DFT results

LAK with a full core hole on r²SCAN geometries predicts that an O atom (of a hydroxyl; neighbours Ga at 1.93 Å (which has 4 O), Ga at 1.95 Å (5 O); H at 0.978 Å; 0.98 Å from the defect) at interstitial H (charge +1; as a hydroxyl; nearest metals Ga at 2.4 Å, Ga at 2.5 Å, Zn at 2.7 Å, Ga at 3.0 Å and Ga at 3.1 Å) in amorphous-phase InGaZnO4 (remark: such values missed their lab check; a learned potential made the glass) has an O K-edge NEXAFS onset shift referenced to the same atom without the defect of 2.29 eV and a shift in the center of gravity of the O K-edge absorption relative to the same atom without the defect of 0.81 eV. r²SCAN+rVV10//rev-vdW-DF2 gives the reaction MoOCl4* + Si* → MoOCl3* + SiCl* on Si-terminated hexagonal MoSi2(10-11) (remark: the same calculation in rev-vdW-DF2 missed its lab check) an energy barrier measured from the isolated adsorbed reactants of 1.05 eV. DD-PBE0 predicts that fluorine substituting for oxygen in amorphous indium gallium oxide with In:Ga = 1:5 (at an O site with original Ga–O bond lengths of 1.80, 1.85 and 1.95 Å, EF at the CBM, referenced to ½F2 and ½O2) (remark: a learned potential made the glass; not checked against measurements; one site in one model) has an E^f (q = +1) of 0.54 eV and an E^f (q = -1) of -0.20 eV. detailed balance with unit sticking on rev-vdW-DF2 gives adsorbed Al(CH3CH(CH2)CH3)2I on the Al–Sc-terminated (111) surface of Al3Sc (remark: this method missed its lab check on binding energies; an adsorbate has partly split; some starts fell apart, so it may be short-lived) a log10 k_des (s⁻¹) at 200 °C of -2.7, a log10 k_des (s⁻¹) at 300 °C of 1.0 and a log10 k_des (s⁻¹) at 400 °C of 3.6. r²SCAN+rVV10 gives an inhibitor layer of hexanethiol (bound by HexSH → C6H13S* + ½ H2) on bare TiN(100) (1.78 nm² cell, 0.6 molecules per nm²) a projected vdW area of the molecules per unit surface area, overlaps counted once of 0.25, a diameter of the largest opening between the molecules of 8.9 angstrom and an average height of each molecule's highest atom above the surface of 4.4 angstrom. r²SCAN+rVV10//PBE0-D3(BJ) predicts that the gas-phase reaction Zn(C2H5)Cl → ZnCl + C2H5 (remark: not checked against measurements) has a molar enthalpy of reaction at 298 K of 268.6 kJ mol⁻¹. r²SCAN+rVV10 predicts that the reaction Hf-N + NH3 → Hf-NH2 + H-N of one molecule with one Hf-N bond in vitreous Hf2Si2O5N2 (at one 2.01 Å bond picked for a low transition state and for a low product, with the attacked Hf bonded to 4 O and 2 N, and the leaving N to 2 Si and 1 Hf at angles of 121° and 138° to the bond, at the transition state) (remark: a learned potential made the glass; other bonds change too; the attacked bond doesn't fully break; a higher saddle may lie on the way) has a r(Hf_attacked–N_leaving) of 2.16 angstrom, a separation between the Hf under attack and the incoming molecule's N of 2.75 angstrom, a N(molecule)–H(transferred) distance of 1.65 angstrom and a distance of the transferred hydrogen atom from the leaving nitrogen atom of 1.12 angstrom. transition-state theory on r²SCAN-D4//PBE0-D3(BJ) predicts that the gas-phase reaction SiMeCl3 + NH3 → SiMeCl2(NH2) + HCl (remark: not checked against measurements; the barrier from the reactants' complex may be much higher) has a log10 of the reaction frequency per molecule (s⁻¹) in 100 Pa of co-reactant at 200 °C of -3.2, a log10 of the reaction frequency per molecule (s⁻¹) in 100 Pa of co-reactant at 300 °C of -2.2 and a log10 of the reaction frequency per molecule (s⁻¹) in 100 Pa of co-reactant at 400 °C of -1.5. DD-RSH-CAM predicts that Zr on Nb's site in ferroelectric LiNbO3 in R3c (remark: less sure for a partly filled d or f shell; this method missed its lab check) has a (3+/-) charge transition level above the VBM of 2.00 eV and a (3+/-) charge transition level below the CBM of 4.30 eV. r²SCAN+rVV10 gives an N atom (in C6H15HfN2; bonded to 2 C and Hf) of the adsorbed product of the step O-Hf(NEtMe)3* → O-Hf(NEtMe)(NMeCHMe)* + HNEtMe (earlier: Hf(NEtMe)4 binds at O-H and loses NEtMe as HNEtMe) on α-cristobalite SiO2 (101) with silanol number αOH = 4.9 nm⁻² (single silanols) (surface coverage 0.61 nm⁻²) (remark: the product may have lower forms) a d_min(N–C) of 1.43 angstrom, a max. N-C bond distance of 1.47 angstrom, a length of the N–Hf bond of 1.94 angstrom and a vertical distance above the highest heavy atom of the adsorbate-free surface of 2.8 angstrom. rev-vdW-DF2 gives the reaction MoCp(CO)2(NO)* → Mo(CO)2(NO)* + (Cp)* on Mo(110) precovered with 4.6 H per nm² (1.75 nm² cell) (remark: DFT didn't follow the whole path) a TS Mo···C distance (bond cleavage) of 2.30 angstrom, an absolute value of the transition-state imaginary frequency, frozen slab of 70 cm-1, a q_Bader(ads) at the TS of -2.84 e and a zero-point energy correction to the forward activation energy of -0.13 eV. r²SCAN predicts that B-doped 4H-SiC (P6₃mc, 1.0×10²¹ cm⁻³, 2.08% of C sites substituted) (periodic neutral impurity centers of 3m symmetry, pseudo-cubic site with a first shell of 4 Si, pristine r2SCAN lattice vectors, non-SOC calculation) (remark: the same calculation in HSE06 missed its lab check; another form is close in energy, and other methods may prefer it) has an optical mass for E ∥ c in the rigid-band model of the undoped crystal at matched hole density of 1.02 mₑ and a m*_opt ⊥ c (rigid-band model of the undoped host at the same hole density) of 1.11 mₑ. r²SCAN with a full core hole predicts that an O atom (neighbours Zn at 1.87 Å (which has 3 O), Zn at 2.00 Å (5 O), Zn at 2.01 Å (4 O), In at 2.26 Å (6 O); 3.16 Å from the defect) at an O vacancy (charge 0; the missing O was bonded to 1 In and 3 Zn; nearest metals Zn at 1.7 Å, Zn at 1.8 Å, In at 2.0 Å, Zn at 2.4 Å and In at 3.3 Å) in amorphous In-Zn oxide (In:Zn = 1:3) (1 eV broadening, energy scale calibrated to ZnO's measured peak) (remark: such values missed their lab check; a learned potential made the glass) has an E_onset (O K-edge, σ = 0.25 Mb) of 531.68 eV, an O K-edge XAS intensity-weighted average energy (IWAE, 528–548 eV) of 538.70 eV, an O K-edge XANES peak energy (peak 1 of 3) of 534.0 eV, an energy of the 2nd of 3 peaks in the O K-edge XANES of 536.5 eV and an E_peak (O K-edge absorption, peak 3 of 3) of 539.8 eV. r²SCAN-D4//ωB97X-D3(BJ) gives ion-pair dissociation of gaseous MgF into Mg⁺ and F⁻ by electron impact (remark: not checked against measurements) a thermochemical threshold at 0 K of 8.80 eV. ωB97M-V/SMD//B3LYP-D4 gives the aqueous cleavage of the Si-O bond of Si(OH)3-OB(OH)3⁻ (a cluster model of borosilicate glass) by HF with H3O⁺ (extra explicit H2O: 3, etchant: 1 mol/L, preassociated, mechanism: associative) (remark: this method missed its lab check) a gas-phase electronic contribution to ΔG‡ at 25 °C of 64.3 kJ mol⁻¹, a continuum solvation contribution to ΔG‡ at 25 °C of -20.8 kJ mol⁻¹, a zero-point vibrational energy (ZPVE) contribution to the Gibbs energy of activation at 25 °C of 3.1 kJ mol⁻¹, a thermal enthalpy part of the Gibbs energy barrier at 25 °C of -2.9 kJ mol⁻¹ and an entropic contribution (−TΔS‡) to the Gibbs free energy of activation at 25 °C of 6.4 kJ mol⁻¹. HSE06 predicts that ordinary Hf–O bond in the vicinity of the interface of amorphous HfO2 on amorphous In2O3 (2.0 Å into the amorphous HfO2 from interface 1, total charge 0, reaction: Hf-O + H2 → Hf-H + H-O) (remark: one path at one site in one model; an end point may not be fully relaxed; not checked against measurements) has an energy of the initial state with respect to the neutral site plus free H2 of 0.58 eV.